Computed values

Boltzmann equation in the hybrid HSE06 predicts that Sr3AlN3 (P63/m) has an off-diagonal share of the lattice thermal conductivity at 300 K in an HSE06 BTE calculation of 4.77 %, a κ<sub>ph</sub> anisotropy ratio (max/min, 300 K, HSE06-BTE) of 1.69, a lowest directional lattice thermal conductivity at 300 K from the Boltzmann transport equation with HSE06 of 3.89 W/m-K, a mean frequency-normalised phonon linewidth at 300 K from HSE06 Boltzmann transport of 2.12 % and a directionally averaged HSE06 κ<sub>L</sub> at 300 K of 4.78 W/m-K.
Boltzmann equation in the hybrid HSE06 predicts that TlMn2S4 (P2/m) has an off-diagonal share of the lattice thermal conductivity at 300 K in an HSE06 BTE calculation of 5.56 % and a mean frequency-normalised phonon linewidth at 300 K from HSE06 Boltzmann transport of 6.78 %.
Boltzmann equation in the hybrid HSE06 gives Nd2O2(O2) (C2/m) an off-diagonal share of the lattice thermal conductivity at 300 K in an HSE06 BTE calculation of 1.69 %, a κ<sub>ph</sub> anisotropy ratio (max/min, 300 K, HSE06-BTE) of 1.41, a lowest directional lattice thermal conductivity at 300 K from the Boltzmann transport equation with HSE06 of 7.87 W/m-K, a mode-averaged phonon linewidth normalized by frequency at 300 K with the HSE06 hybrid functional of 1.7 % and a directionally averaged HSE06 κ<sub>L</sub> at 300 K of 10.02 W/m-K.
Boltzmann equation in the hybrid HSE06 gives InAlP2 (P-4m2) an off-diagonal share of the lattice thermal conductivity at 300 K in an HSE06 BTE calculation of 0.15 %, a κ<sub>ph</sub> anisotropy ratio (max/min, 300 K, HSE06-BTE) of 1.45, a HSE06 lattice thermal conductivity along the least conductive direction at 300 K of 30.3 W/m-K, a mean frequency-normalised phonon linewidth at 300 K from HSE06 Boltzmann transport of 0.54 % and a direction-averaged lattice thermal conductivity κ<sub>lat</sub> at 300 K from the HSE06 phonon BTE of 39.47 W/m-K.
Boltzmann equation in the hybrid HSE06 gives LiSbO3 (Pnna) an off-diagonal share of the lattice thermal conductivity at 300 K in an HSE06 BTE calculation of 14.78 %, a κ<sub>ph</sub> anisotropy ratio (max/min, 300 K, HSE06-BTE) of 1.28, a lowest directional lattice thermal conductivity at 300 K from the Boltzmann transport equation with HSE06 of 3.33 W/m-K, a mode-averaged phonon linewidth normalized by frequency at 300 K with the HSE06 hybrid functional of 5.6 % and a directionally averaged HSE06 κ<sub>L</sub> at 300 K of 3.71 W/m-K.
Boltzmann equation in the hybrid HSE06 gives ThSn2O6 (C2/m) an off-diagonal share of the lattice thermal conductivity at 300 K in an HSE06 BTE calculation of 3.10 %, a κ<sub>ph</sub> anisotropy ratio (max/min, 300 K, HSE06-BTE) of 1.51, a lowest directional lattice thermal conductivity at 300 K from the Boltzmann transport equation with HSE06 of 7.44 W/m-K, a mean frequency-normalised phonon linewidth at 300 K from HSE06 Boltzmann transport of 2.01 % and a directionally averaged HSE06 κ<sub>L</sub> at 300 K of 9.15 W/m-K.
Boltzmann equation in the hybrid HSE06 gives monazite-type LaAsO<sub>4</sub> an off-diagonal share of the lattice thermal conductivity at 300 K in an HSE06 BTE calculation of 15.31 %, a κ<sub>ph</sub> anisotropy ratio (max/min, 300 K, HSE06-BTE) of 1.23, a lowest directional lattice thermal conductivity at 300 K from the Boltzmann transport equation with HSE06 of 2.25 W/m-K, a mean frequency-normalised phonon linewidth at 300 K from HSE06 Boltzmann transport of 2.38 % and a directionally averaged HSE06 κ<sub>L</sub> at 300 K of 2.46 W/m-K.
Boltzmann equation in the hybrid HSE06 predicts that Ca<sub>2</sub>Mn<sub>3</sub>O<sub>8</sub> (No. 12) has an off-diagonal share of the lattice thermal conductivity at 300 K in an HSE06 BTE calculation of 1.81 % and a mean frequency-normalised phonon linewidth at 300 K from HSE06 Boltzmann transport of 0.83 %.
Boltzmann equation in the hybrid HSE06 gives BaSrTa<sub>2</sub>O<sub>7</sub> (No. 71) an off-diagonal share of the lattice thermal conductivity at 300 K in an HSE06 BTE calculation of 14.09 %, a κ<sub>ph</sub> anisotropy ratio (max/min, 300 K, HSE06-BTE) of 3.15, a lowest directional lattice thermal conductivity at 300 K from the Boltzmann transport equation with HSE06 of 1.80 W/m-K, a mean frequency-normalised phonon linewidth at 300 K from HSE06 Boltzmann transport of 2.69 % and a directionally averaged HSE06 κ<sub>L</sub> at 300 K of 4.01 W/m-K.
Boltzmann equation in the hybrid HSE06 gives Ag<sub>2</sub>ZnGeTe<sub>4</sub> (No. 82) an off-diagonal share of the lattice thermal conductivity at 300 K in an HSE06 BTE calculation of 5.22 %, a κ<sub>ph</sub> anisotropy ratio (max/min, 300 K, HSE06-BTE) of 1.01, a lowest directional lattice thermal conductivity at 300 K from the Boltzmann transport equation with HSE06 of 1.56 W/m-K, a mean frequency-normalised phonon linewidth at 300 K from HSE06 Boltzmann transport of 3.40 % and a directionally averaged HSE06 κ<sub>L</sub> at 300 K of 1.57 W/m-K.
Boltzmann equation in the hybrid HSE06 gives MgAlO(BO<sub>3</sub>) (No. 37) an off-diagonal share of the lattice thermal conductivity at 300 K in an HSE06 BTE calculation of 49.55 %, a κ<sub>ph</sub> anisotropy ratio (max/min, 300 K, HSE06-BTE) of 1.08, a HSE06 lattice thermal conductivity along the least conductive direction at 300 K of 1.64 W/m-K, a mean frequency-normalised phonon linewidth at 300 K from HSE06 Boltzmann transport of 6.95 % and a direction-averaged lattice thermal conductivity κ<sub>lat</sub> at 300 K from the HSE06 phonon BTE of 1.71 W/m-K.
Boltzmann equation in the hybrid HSE06 gives Sr<sub>2</sub>Zr<sub>7</sub>O<sub>16</sub> (No. 148) an off-diagonal share of the lattice thermal conductivity at 300 K in an HSE06 BTE calculation of 12.58 %, a κ<sub>ph</sub> anisotropy ratio (max/min, 300 K, HSE06-BTE) of 1.18, a lowest directional lattice thermal conductivity at 300 K from the Boltzmann transport equation with HSE06 of 5.44 W/m-K, a mean frequency-normalised phonon linewidth at 300 K from HSE06 Boltzmann transport of 2.41 %, a direction-averaged lattice thermal conductivity κ<sub>lat</sub> at 300 K from the HSE06 phonon BTE of 5.76 W/m-K and a κ<sub>l</sub>,avg (HSE06, T = 300 K, grain size 20 nm) of 2.61 W/m-K.
Boltzmann equation in the hybrid HSE06 predicts that Si<sub>3</sub>As<sub>4</sub> (No. 215) has an off-diagonal share of the lattice thermal conductivity at 300 K in an HSE06 BTE calculation of 1.00 %, a κ<sub>ph</sub> anisotropy ratio (max/min, 300 K, HSE06-BTE) of 1.00, a lowest directional lattice thermal conductivity at 300 K from the Boltzmann transport equation with HSE06 of 19.18 W/m-K, a mean frequency-normalised phonon linewidth at 300 K from HSE06 Boltzmann transport of 0.40 % and a directionally averaged HSE06 κ<sub>L</sub> at 300 K of 19.18 W/m-K.
Boltzmann equation in the hybrid HSE06 gives LiTa3O8 (C2/c) an off-diagonal share of the lattice thermal conductivity at 300 K in an HSE06 BTE calculation of 19.92 %, a HSE06 anisotropy ratio (max/min) of the lattice thermal conductivity at 300 K of 1.37, a HSE06 lattice thermal conductivity along the least conductive direction at 300 K of 2.45 W/m-K, a mode-averaged phonon linewidth normalized by frequency at 300 K with the HSE06 hybrid functional of 4.2 % and a direction-averaged lattice thermal conductivity κ<sub>lat</sub> at 300 K from the HSE06 phonon BTE of 2.76 W/m-K.
Boltzmann equation in the hybrid HSE06 predicts that KMgP (No. 129) has an off-diagonal share of the lattice thermal conductivity at 300 K in an HSE06 BTE calculation of 1.95 %, a κ<sub>ph</sub> anisotropy ratio (max/min, 300 K, HSE06-BTE) of 2.74, a lowest directional lattice thermal conductivity at 300 K from the Boltzmann transport equation with HSE06 of 2.05 W/m-K, a mean frequency-normalised phonon linewidth at 300 K from HSE06 Boltzmann transport of 1.42 % and a directionally averaged HSE06 κ<sub>L</sub> at 300 K of 4.42 W/m-K.
Boltzmann equation in the hybrid HSE06 predicts that AgZn<sub>2</sub>AlS<sub>4</sub> (No. 121) has an off-diagonal share of the lattice thermal conductivity at 300 K in an HSE06 BTE calculation of 1.82 %, a HSE06 anisotropy ratio (max/min) of the lattice thermal conductivity at 300 K of 1.36, a HSE06 lattice thermal conductivity along the least conductive direction at 300 K of 4.12 W/m-K, a mode-averaged phonon linewidth normalized by frequency at 300 K with the HSE06 hybrid functional of 2.1 % and a direction-averaged lattice thermal conductivity κ<sub>lat</sub> at 300 K from the HSE06 phonon BTE of 5.11 W/m-K.
Boltzmann equation in the hybrid HSE06 gives Mg<sub>2</sub>CdZnO<sub>4</sub> (No. 121) an off-diagonal share of the lattice thermal conductivity at 300 K in an HSE06 BTE calculation of 0.97 %, a κ<sub>ph</sub> anisotropy ratio (max/min, 300 K, HSE06-BTE) of 1.68, a lowest directional lattice thermal conductivity at 300 K from the Boltzmann transport equation with HSE06 of 16.63 W/m-K, a mean frequency-normalised phonon linewidth at 300 K from HSE06 Boltzmann transport of 0.86 % and a directionally averaged HSE06 κ<sub>L</sub> at 300 K of 24.2 W/m-K.
Boltzmann equation in the hybrid HSE06 gives CoAl<sub>2</sub>O<sub>4</sub> (No. 227) an off-diagonal share of the lattice thermal conductivity at 300 K in an HSE06 BTE calculation of 3.17 % and a mean frequency-normalised phonon linewidth at 300 K from HSE06 Boltzmann transport of 0.79 %.
Boltzmann equation in the hybrid HSE06 predicts that Cd<sub>2</sub>Si<sub>2</sub>As<sub>3</sub>P (No. 5) has an off-diagonal share of the lattice thermal conductivity at 300 K in an HSE06 BTE calculation of 0.64 %, a κ<sub>ph</sub> anisotropy ratio (max/min, 300 K, HSE06-BTE) of 1.18, a lowest directional lattice thermal conductivity at 300 K from the Boltzmann transport equation with HSE06 of 8.46 W/m-K, a mean frequency-normalised phonon linewidth at 300 K from HSE06 Boltzmann transport of 0.92 % and a directionally averaged HSE06 κ<sub>L</sub> at 300 K of 9.19 W/m-K.
Boltzmann equation in the hybrid HSE06 gives cubic antiperovskite Ca<sub>3</sub>BiN an off-diagonal share of the lattice thermal conductivity at 300 K in an HSE06 BTE calculation of 5.35 %, a κ<sub>ph</sub> anisotropy ratio (max/min, 300 K, HSE06-BTE) of 1.00, a lowest directional lattice thermal conductivity at 300 K from the Boltzmann transport equation with HSE06 of 5.24 W/m-K, a mean frequency-normalised phonon linewidth at 300 K from HSE06 Boltzmann transport of 2.05 %, a direction-averaged lattice thermal conductivity κ<sub>lat</sub> at 300 K from the HSE06 phonon BTE of 5.24 W/m-K and a κ<sub>l</sub>,avg (HSE06, T = 300 K, grain size 50 nm) of 3.4 W/m-K.
Boltzmann equation in the hybrid HSE06 predicts that Lu<sub>2</sub>O<sub>2</sub>S (No. 164) has an off-diagonal share of the lattice thermal conductivity at 300 K in an HSE06 BTE calculation of 1.00 %, a κ<sub>ph</sub> anisotropy ratio (max/min, 300 K, HSE06-BTE) of 1.59, a lowest directional lattice thermal conductivity at 300 K from the Boltzmann transport equation with HSE06 of 9.87 W/m-K, a mean frequency-normalised phonon linewidth at 300 K from HSE06 Boltzmann transport of 1.20 % and a directionally averaged HSE06 κ<sub>L</sub> at 300 K of 13.7 W/m-K.
Boltzmann equation in the hybrid HSE06 predicts that In<sub>2</sub>MoO<sub>6</sub> (No. 136) has an off-diagonal share of the lattice thermal conductivity at 300 K in an HSE06 BTE calculation of 11.84 %, a κ<sub>ph</sub> anisotropy ratio (max/min, 300 K, HSE06-BTE) of 1.07, a HSE06 lattice thermal conductivity along the least conductive direction at 300 K of 5.57 W/m-K, a mean frequency-normalised phonon linewidth at 300 K from HSE06 Boltzmann transport of 4.59 % and a direction-averaged lattice thermal conductivity κ<sub>lat</sub> at 300 K from the HSE06 phonon BTE of 5.84 W/m-K.
Boltzmann equation in the hybrid HSE06 gives defect chalcopyrite ZnGa<sub>2</sub>Se<sub>4</sub> an off-diagonal share of the lattice thermal conductivity at 300 K in an HSE06 BTE calculation of 0.64 %, a κ<sub>ph</sub> anisotropy ratio (max/min, 300 K, HSE06-BTE) of 1.44, a lowest directional lattice thermal conductivity at 300 K from the Boltzmann transport equation with HSE06 of 7.65 W/m-K, a mean frequency-normalised phonon linewidth at 300 K from HSE06 Boltzmann transport of 0.71 % and a directionally averaged HSE06 κ<sub>L</sub> at 300 K of 8.76 W/m-K.
Boltzmann equation in the hybrid HSE06 predicts that LaGeBO<sub>5</sub> (No. 144) has an off-diagonal share of the lattice thermal conductivity at 300 K in an HSE06 BTE calculation of 13.70 %, a κ<sub>ph</sub> anisotropy ratio (max/min, 300 K, HSE06-BTE) of 1.92, a lowest directional lattice thermal conductivity at 300 K from the Boltzmann transport equation with HSE06 of 2.52 W/m-K, a mean frequency-normalised phonon linewidth at 300 K from HSE06 Boltzmann transport of 1.98 % and a directionally averaged HSE06 κ<sub>L</sub> at 300 K of 3.3 W/m-K.
Boltzmann equation in the hybrid HSE06 predicts that Ni2V4O9 (Cc) has an off-diagonal share of the lattice thermal conductivity at 300 K in an HSE06 BTE calculation of 8.16 % and a mode-averaged phonon linewidth normalized by frequency at 300 K with the HSE06 hybrid functional of 1.6 %.
Boltzmann equation in the hybrid HSE06 gives TlCa<sub>2</sub>IrO<sub>6</sub> (No. 12) an off-diagonal share of the lattice thermal conductivity at 300 K in an HSE06 BTE calculation of 10.04 % and a mean frequency-normalised phonon linewidth at 300 K from HSE06 Boltzmann transport of 4.01 %.
Boltzmann equation in the hybrid HSE06 gives Er<sub>2</sub>GaTe (No. 63) an off-diagonal share of the lattice thermal conductivity at 300 K in an HSE06 BTE calculation of 2.00 % and a mean frequency-normalised phonon linewidth at 300 K from HSE06 Boltzmann transport of 1.00 %.
Boltzmann equation in the hybrid HSE06 gives La3InTe2 (Immm) an off-diagonal share of the lattice thermal conductivity at 300 K in an HSE06 BTE calculation of 1.51 % and a mode-averaged phonon linewidth normalized by frequency at 300 K with the HSE06 hybrid functional of 0.6 %.
Boltzmann equation in the hybrid HSE06 predicts that MgBeSe<sub>2</sub> (No. 122) has an off-diagonal share of the lattice thermal conductivity at 300 K in an HSE06 BTE calculation of 0.75 %, a κ<sub>ph</sub> anisotropy ratio (max/min, 300 K, HSE06-BTE) of 1.16, a lowest directional lattice thermal conductivity at 300 K from the Boltzmann transport equation with HSE06 of 17.34 W/m-K, a mean frequency-normalised phonon linewidth at 300 K from HSE06 Boltzmann transport of 0.58 % and a directionally averaged HSE06 κ<sub>L</sub> at 300 K of 19.1 W/m-K.
Boltzmann equation in the hybrid HSE06 gives Ho<sub>3</sub>CuGeS<sub>7</sub> (No. 173) an off-diagonal share of the lattice thermal conductivity at 300 K in an HSE06 BTE calculation of 11.01 %, a κ<sub>ph</sub> anisotropy ratio (max/min, 300 K, HSE06-BTE) of 1.18, a lowest directional lattice thermal conductivity at 300 K from the Boltzmann transport equation with HSE06 of 1.71 W/m-K, a mean frequency-normalised phonon linewidth at 300 K from HSE06 Boltzmann transport of 2.01 % and a directionally averaged HSE06 κ<sub>L</sub> at 300 K of 1.81 W/m-K.
Boltzmann equation in the hybrid HSE06 gives Mg<sub>6</sub>TeS<sub>5</sub> (No. 12) an off-diagonal share of the lattice thermal conductivity at 300 K in an HSE06 BTE calculation of 22.75 %, a κ<sub>ph</sub> anisotropy ratio (max/min, 300 K, HSE06-BTE) of 1.31, a lowest directional lattice thermal conductivity at 300 K from the Boltzmann transport equation with HSE06 of 1.71 W/m-K, a mean frequency-normalised phonon linewidth at 300 K from HSE06 Boltzmann transport of 4.53 % and a directionally averaged HSE06 κ<sub>L</sub> at 300 K of 2.04 W/m-K.
Boltzmann equation in the hybrid HSE06 predicts that Bi<sub>2</sub>CuFeO<sub>6</sub> (No. 146) has an off-diagonal share of the lattice thermal conductivity at 300 K in an HSE06 BTE calculation of 16.02 % and a mode-averaged phonon linewidth normalized by frequency at 300 K with the HSE06 hybrid functional of 4.5 %.